Task: estimate the r2SCAN result for WC-type hafnium monosulfide (No. 187).
Answer: bulk modulus B0 160 GPa

Q: What does r2SCAN+U give for La₁₆Ni₇TiIr₈O₄₈ (No. 2)?
A: The bulk modulus B0 is 173 GPa.

Task: estimate the r2SCAN result for Ca2Pd6Be (Fm-3m).
Answer: bulk modulus B0 112 GPa

Task: estimate the r2SCAN+rVV10 result for Nb₂Te (No. 129).
Answer: bulk modulus B0 73 GPa

Q: What does r2SCAN give for TiNb₃Sn₂C₂ (No. 156)?
A: The bulk modulus B0 is 150 GPa.

Q: What does r2SCAN+rVV10 give for Ba2PdCu (R3m)?
A: The bulk modulus B0 is 20 GPa.

Q: What does r2SCAN+rVV10 give for Tl2BeCl4 (Pnma)?
A: The bulk modulus B0 is 23 GPa.

Task: estimate the r2SCAN result for Zr₂B (No. 166).
Answer: bulk modulus B0 125 GPa

Task: estimate the r2SCAN result for scandium monosulphide (No. 194).
Answer: bulk modulus B0 107 GPa

Q: What does r2SCAN give for Pr2TeO6 (P212121)?
A: The bulk modulus B0 is 125 GPa.

Task: estimate the r2SCAN result for GaAlTe3 (Cc).
Answer: bulk modulus B0 27 GPa

Q: What does r2SCAN+rVV10 give for Al₂Te₂Se (No. 9)?
A: The bulk modulus B0 is 30 GPa.